formula  symmetry  functional  calculated widest gap near the Fermi level [eV]  calculated gap between filled and empty levels [eV]
HfAuAl  F$\bar{4}$3m  DD-RSH-CAM  0.738  0.738
ZnIn2S2Se2  P1  hybrid DFT (HSE06)  2.188  2.188